Calculated properties

## CO₄Ti [Fdd2, No. 43]
r2SCAN+rVV10 results
volume per atom: 11.3 Å^3/atom

## Mn₂O₅P [C2/c, No. 15]
DFT-r2SCAN results
G-modulus: 61 GPa
E-modulus: 161 GPa

## BMnPt₂ [R3m, No. 160]
DFT-r2SCAN results
theoretical density: 14.08 g/cc
formation energy ΔE_cp relative to the most competing phases: 156 meV per atom
cohesive energy E_c: 5.53 eV atom⁻¹
N(E_F): 0.25 per eV per atom

## P₃Sc₂Y₂Zr [P2₁2₁2₁, No. 19]
r2SCAN+rVV10 results
formation enthalpy: -1.34 eV atom⁻¹

## VN2O7 [P21/c]
r2SCAN+U+rVV10 results
theoretical density: 2.47 g/cc
formation energy ΔE_cp relative to the most competing phases: 19 meV per atom

## NiPd6Ga [P4/mmm]
DFT-r2SCAN results
formation enthalpy: -0.20 eV atom⁻¹

## Ba₂Bi₂O₇ [Imma, No. 74]
G0W0 with spin-orbit coupling results
calculated energy band gap: 1.73 eV

## CaYH4 [P4/mmm]
DFT-r2SCAN results
bulk modulus: 63 GPa